Simulation summary

HSE run on rhombohedral GaFe6 (R-3m, no. 166), (10-11) surface, 10.2 Å thick film (remark: doubtful: it includes the strain energy of another functional's geometry) finished: surface energy = 2.08 J/m2
MACE-MPA-0+D3(BJ) (machine-learned potential) run on orthorhombic AgCuNa4Cs2O4 (Cmmm, no. 65) finished: bulk modulus = 37 GPa
r²SCAN run on orthorhombic Mo2W3 (Fmmm, no. 69), (010) surface, 4.5 Å thick film finished: density of states within about 0.2 eV of the Fermi level = 0.937 states/eV per atom
HSEsol run on monoclinic AuLiP2 (C2/m, no. 12), (010) surface, 4.8 Å thick film finished: electron affinity = 3.16 eV
HSE12+SOC run on PbO2, (010) slab, around 15 Å in thickness finished: calculated smallest direct gap = 1.435 eV
SevenNet-l3i5 (machine-learned potential) run on TaWAs2 (Pmn21) finished: volume = 17.1 Å³/atom
SevenNet-0 (machine-learned potential) run on monoclinic OsK2O2F4 (C2/m, no. 12) finished: formation energy = -2.05 eV/atom
HSE run on tetragonal AuAgCu4Y6 (I4/mmm, no. 139) finished: density of states within about 0.4 eV of the Fermi level = 0.529 states/eV per atom, highest zone-centre vibration of the computed cell = 166.5 cm⁻¹, energy of mixing from Y3Cu2Au and Y3Cu2Ag in the P4/mmm structure = -1.598 meV/atom
N12-SX run on ZnKP, (11-20) slab, around 8 Å in thickness finished: calculated smallest direct gap = 2.277 eV
HSE run on orthorhombic PtCuSb (Cmce, no. 64), (001) surface, 6.4 Å thick film (remark: doubtful: it includes the strain energy of another functional's geometry) finished: surface energy = 1.18 J/m2
DFT-LDA run on monoclinic SnTaS4 (C2/m, no. 12) finished: density of states within about 0.4 eV of the Fermi level = 0.334 states/eV per atom
GGA-PBEsol run on orthorhombic Ca5Si2Bi (Fmmm, no. 69), neutral antisite Bi on the Ca sublattice (Bi_Ca) (9-fold site), 32-atom simulation cell finished: density of states within about 0.4 eV of the Fermi level = 0.358 states/eV per atom
r²SCAN run on orthorhombic AlYN2 (Pna21, no. 33) finished: hole mass (harmonic mean over directions) = 1.106 m_e
HSEsol run on tetragonal Nb3Zr3C2N4 (P4mm, no. 99) finished: density of states within about 0.4 eV of the Fermi level = 0.293 states/eV per atom
HSE06+D3 run on monoclinic TaNaBr6 (C2/m, no. 12), two-dimensional structure, layer number N = 1 finished: calculated smallest direct gap = 3.038 eV, hole mass (harmonic mean over directions) = 2.110 m_e
rMS-RPBEl run on cubic Co4NbZr (F-43m, no. 216), W substituting for Zr (W_Zr), 1 out of 4 finished: density of states within about 0.4 eV of the Fermi level = 1.119 states/eV per atom, spin polarisation near the Fermi level = -6.53 %, net spin moment of the cell = 20.5 μB, largest spin moment on one atom = 1.414 μB